Simulation summary

Task: estimate the HSE06+D3(BJ) result for In replacing Sn (In_Sn) in rhombohedral SnSr₂I₆ (#166) (1/4 substitution) (remark: doubtful).
Answer: total spin moment m_s of the cell 1 μ_B

Q: What does PBEsol give for a neutral Li interstitial in Li2MnF5 (C2/c) (32-atom cell) (remark: doubtful: the moment doesn't fit the electron count, so bands are partly filled on this k-mesh)?
A: The total spin moment m_s of the cell is 0.532 μ_B and the max. atomic spin moment m_s is 3.964 μ_B.

Task: estimate the WC result for Au replacing Cu (Au_Cu) in kaliochalcite (KH₃Cu₂S₂O₁₀) (1/4 substitution) (remark: doubtful: a missing or small moment may come from starting with too little spin, or none).
Answer: total spin moment m_s of the cell 2 μ_B

Q: What does PBEsol+D3(BJ) give for Cl replacing S (Cl_S) (next to 4 Cd) in trigonal ZnCdSSe (#156) (Cl doping level: 25%) (remark: doubtful)?
A: The total spin moment m_s of the cell is 0.119 μ_B and the max. atomic spin moment m_s is 0.020 μ_B.

Q: What does r²SCAN give for a neutral O interstitial in Li2CrCl4 (C2/c) (28-atom cell) (remark: not the ground state)?
A: The total spin moment m_s of the cell is 14 μ_B and the max. atomic spin moment m_s is 3.581 μ_B.

Task: estimate the r²SCAN result for a neutral In vacancy (site 4 of 6) in In6AlP6As (R3m) (42-atom cell) (remark: doubtful: the moment doesn't fit the electron count, so bands are partly filled on this k-mesh).
Answer: total spin moment m_s of the cell 2.111 μ_B and max. atomic spin moment m_s 0.475 μ_B

Task: estimate the DD-RSH-CAM result for Na substituting for Pb in beta-PbO (Pbcm) (1 in 16) (remark: doubtful).
Answer: total spin moment m_s of the cell 1 μ_B

Q: What does r²SCAN give for Hf replacing W (Hf_W) in hexagonal tungstic oxide (#191) (Hf doping level: 11.1%)?
A: The total spin moment m_s of the cell is 2 μ_B and the max. atomic spin moment m_s is 0.265 μ_B.

Q: What does PBEsol give for Lu replacing Ba (Lu_Ba) in B8 barium monoxide (Lu doping level: 6.25%) (remark: doubtful)?
A: The total spin moment m_s of the cell is 0.405 μ_B and the max. atomic spin moment m_s is 0.009 μ_B.

Task: estimate the r²SCAN result for a neutral vacant Na site (Vac_Na) (site 2 of 2) in rhombohedral AgScNa₂F₆ (#146) (30-site supercell).
Answer: total spin moment m_s of the cell 1 μ_B and max. atomic spin moment m_s 0.571 μ_B

Task: estimate the r²SCAN result for As substituting for S in a sheet of SnSSe (1 in 12).
Answer: total spin moment m_s of the cell 1 μ_B and max. atomic spin moment m_s 0.344 μ_B

Q: What does PBEsol give for Cr replacing Ta (Cr_Ta) in L12 Rh₃Ta (#221) (1/8 substitution) (remark: doubtful)?
A: The total spin moment m_s of the cell is 0.191 μ_B and the max. atomic spin moment m_s is 0.486 μ_B.

Q: What does HISS give for Nb replacing Al (Nb_Al) in γ′-trinickel aluminide (#221) (1/8 substitution) (remark: doubtful)?
A: The total spin moment m_s of the cell is 5.224 μ_B.

Task: estimate the DD-RSH-CAM result for In substituting for Pb in MgPbF6 (R-3) (1 in 4).
Answer: total spin moment m_s of the cell 1 μ_B

Q: What does HSE06 give for a neutral vacant N site (Va_N) (next to 4 Hf and 2 V) in orthorhombic VHf₃CN₃ (#38) (32-site supercell)?
A: The total spin moment m_s of the cell is 5.484 μ_B and the max. atomic spin moment m_s is 1.588 μ_B.

Q: What does PBEsol give for Te replacing Br (Te_Br) in a sheet of CaOBr (1/8 substitution) (remark: doubtful: the cell isn't fully relaxed)?
A: The total spin moment m_s of the cell is 0.111 μ_B and the max. atomic spin moment m_s is 0.067 μ_B.